Computed values

Lu2Sc2S3O4 (space group Amm2, no. 38) was studied in DFT-HSE06, where its maximum zone-centre vibrational frequency of the computational cell equals 577.4 1/cm and its energy of mixing ΔE_mix (reference states: Lu4S3O4 and Sc4S3O4, both in space group Amm2) equals -0.599 meV atom⁻¹.

TaTi2S5Se (space group P3m1, no. 156) was studied in DFT (LDA), where its atomic volume equals 18.2 Å³ per atom.

NbZn (space group P4/mmm) was studied in DFT-HSE06, where its bulk modulus K equals 151 GPa.

Within DFT-HSE06, CoAlGe (space group P4/nmm, no. 129) ((110)-plane biaxial strain: +2%, cell clamped out of plane) is found to have a computed band gap of 0.00 eV.